DFT results

[PBEsol ΔSCF on r²SCAN+rVV10 geometries] clean MgO(100), surface Mg atom (bonded to 5 O, and to F of the adsorbate; level with the adsorbate-free surface's top heavy atom; one of 3 alike) beside intact adsorbed hexafluorobutadiene, surface coverage 0.71 nm⁻² (remark: its lab check passed, but had no case like this; its calibration, in a metal, may not carry over; at best metastable, as a reacted form is lower): core-level Mg 2p3/2 binding energy (from the vacuum level of the adsorbate-free surface, calibrated to one measured line) = 53.91 eV